Simulation summary

formula & space group & system & experiment & functional & remark & result \\
\hline
LaPtAu2 & I4/mmm & - & - & PET-OMat-S (machine-learned potential) & - & lowest optical phonon frequency at Γ (imaginary shown as negative) 45.67 cm^-1 \\
CuYIn & P6$_3$/mmc & - & - & DFT (LDA) & - & lowest optical phonon frequency at Γ (imaginary shown as negative) 24.27 cm^-1 \\
MgWF$_6$ & Fm$\bar{3}$m & - & - & DFT-PBEsol & - & lowest optical phonon frequency at Γ (imaginary shown as negative) 34.67 cm^-1 \\
ScTaMo4 & F-43m & - & - & DFT-HSE06 & - & lowest optical phonon frequency at Γ (imaginary shown as negative) 141.8 cm^-1 \\
ordered BiSI$_{0.75}$Cl$_{0.25}$ & Cm & - & - & PET-OMat-S+D3(BJ) (machine-learned potential) & - & lowest optical phonon frequency at Γ (imaginary shown as negative) 17.94 cm^-1 \\
TiOsTe & F$\bar{4}$3m & - & - & DFT-r2SCAN & - & lowest optical phonon frequency at Γ (imaginary shown as negative) 188.6 cm^-1; optical birefringence (extraordinary minus ordinary) 0.000 \\
ordered Mg$_{0.25}$Cd$_{0.5}$Hg$_{0.25}$Se & I$\bar{4}$2m & - & - & DFT (LDA) & - & lowest optical phonon frequency at Γ (imaginary shown as negative) 34.40 cm^-1 \\
ordered Si$_{0.5}$Ge$_{0.5}$ & Cm & - & - & DFT-PBEsol & - & lowest optical phonon frequency at Γ (imaginary shown as negative) 87.67 cm^-1; average κ$_L$ at 300 K 38.46 W m⁻¹ K⁻¹; Tr(κ$_L$)/3 at 300 K with zero isotopic mass variance 43.39 W m⁻¹ K⁻¹ \\
Mo2SSe2Te & Pm & -1% biaxial strain in the (001) plane & - & r²SCAN+D3(BJ) & - & lowest optical phonon frequency at Γ (imaginary shown as negative) 108.3 cm^-1 \\
CaCuGaAl$_2$ & I4mm & - & - & PET-OMat-S (machine-learned potential) & - & lowest optical phonon frequency at Γ (imaginary shown as negative) 126.3 cm^-1 \\
Mg2La2Au2Si3Ge & C2 & - & - & PET-MAD-S 1.6 (machine-learned potential) & - & lowest optical phonon frequency at Γ (imaginary shown as negative) 57.32 cm^-1 \\
L12 HfPt3 & Pm-3m & - & - & DFT-PBEsol & - & lowest optical phonon frequency at Γ (imaginary shown as negative) 118.0 cm^-1 \\
Cd$_3$SnS$_3$Se & R3m & - & - & DFT-PBEsol & - & lowest optical phonon frequency at Γ (imaginary shown as negative) 52.74 cm^-1 \\
NiZnTe & F$\bar{4}$3m & - & - & DFT-PBEsol & - & lowest optical phonon frequency at Γ (imaginary shown as negative) 139.4 cm^-1; total EPC strength λ 0.233; electron mean free path at 300 K 10.20 nm \\
BaMnWO$_6$ & P312 & uniaxially strained by -1% along [11$\bar{2}$0] & - & CHGNet 0.3.0 (machine-learned potential) & - & lowest optical phonon frequency at Γ (imaginary shown as negative) 69.31 cm^-1 \\
RbCsHg2As2 & P-3m1 & - & - & SevenNet-l3i5 (machine-learned potential) & - & lowest optical phonon frequency at Γ (imaginary shown as negative) 23.60 cm^-1 \\
Mo$_2$CSi & Pmn2$_1$ & - & - & DFT-PBEsol & - & lowest optical phonon frequency at Γ (imaginary shown as negative) 135.4 cm^-1; total EPC strength λ 0.825; electron mean free path at 300 K 2.325 nm \\
Y$_2$O$_3$ & Pbcn & - & Y2O3 (Ia-3): electronic permittivity 3.64; Y2O3 (phase not stated): refractive index 1.97 (at 589 nm, cation coordination 7, mean if anisotropic) & DFT-r2SCAN & - & lowest optical phonon frequency at Γ (imaginary shown as negative) 98.17 cm^-1; average ε$_∞$ 3.989; zero-frequency electronic refractive index (directional average) 1.997 \\
ordered LiHgP$_{0.5}$Sb$_{0.5}$ & R3m & uniaxially strained by -1% along [1$\bar{1}$00] & - & DFT-r2SCAN & - & lowest optical phonon frequency at Γ (imaginary shown as negative) 27.56 cm^-1 \\
Zr$_2$CuAs$_4$ & P$\bar{4}$m2 & - & - & DFT-PBEsol & - & lowest optical phonon frequency at Γ (imaginary shown as negative) 83.92 cm^-1 \\
CuAl$_2$Se$_3$Cl & Cm & - & - & SevenNet-0 (machine-learned potential) & - & lowest optical phonon frequency at Γ (imaginary shown as negative) 57.94 cm^-1 \\
PdCd$_2$ & P$\bar{3}$m1 & - & - & DFT-HSE06 & - & lowest optical phonon frequency at Γ (imaginary shown as negative) 65.18 cm^-1 \\
Ag$_2$AsGaO$_4$ & P$\bar{3}$m1 & - & - & MACE-MPA-0 (machine-learned potential) & - & lowest optical phonon frequency at Γ (imaginary shown as negative) -74.30 cm^-1 \\
ZrSiC$_2$ & P3m1 & at 2.5 gigapascals & - & DFT-r2SCAN & - & lowest optical phonon frequency at Γ (imaginary shown as negative) 176.2 cm^-1; average κ$_L$ at 300 K 44.31 W m⁻¹ K⁻¹; lattice thermal conductivity perpendicular to the c axis at 300 K 51.18 W m⁻¹ K⁻¹; c-axis component of the lattice thermal conductivity tensor at 300 K 30.57 W m⁻¹ K⁻¹; Tr(κ$_L$)/3 at 300 K with zero isotopic mass variance 47.48 W m⁻¹ K⁻¹ \\
Ti$_2$N$_2$O & C2/m & in the unit cell of Hf$_2$N$_2$O & - & DFT-HSE06 & - & lowest optical phonon frequency at Γ (imaginary shown as negative) -200.7 cm^-1 \\
MgLa$_2$Y & P4mm & +1.6% (001) biaxial strain & - & DFT-HSE06 & - & lowest optical phonon frequency at Γ (imaginary shown as negative) 64.17 cm^-1 \\
HfZn2Ge & P4/mmm & - & - & DFT-HSE06 & - & lowest optical phonon frequency at Γ (imaginary shown as negative) 113.2 cm^-1 \\
V$_2$O & P$\bar{3}$m1 & - & - & DFT-PBEsol & - & lowest optical phonon frequency at Γ (imaginary shown as negative) 100.5 cm^-1 \\
Li$_2$PbF$_6$ & P$\bar{3}$1m & - & - & vdW-DF2 & - & lowest optical phonon frequency at Γ (imaginary shown as negative) 127.5 cm^-1 \\
CaNi$_2$Sn$_2$O$_7$ & I4/mmm & - & - & DFT-r2SCAN & not the ground state & lowest optical phonon frequency at Γ (imaginary shown as negative) -116.6 cm^-1 \\
TlLaTe$_2$ & R3m & - & - & DFT-r2SCAN & - & lowest optical phonon frequency at Γ (imaginary shown as negative) 39.21 cm^-1; average κ$_L$ at 300 K 0.592 W m⁻¹ K⁻¹; lattice thermal conductivity perpendicular to the c axis at 300 K 0.692 W m⁻¹ K⁻¹; c-axis component of the lattice thermal conductivity tensor at 300 K 0.393 W m⁻¹ K⁻¹; Tr(κ$_L$)/3 at 300 K with zero isotopic mass variance 0.593 W m⁻¹ K⁻¹ \\
TaCo$_2$In & Fm$\bar{3}$m & in the unit cell of TaRu$_2$In & - & HSE12s & doubtful & lowest optical phonon frequency at Γ (imaginary shown as negative) 147.2 cm^-1 \\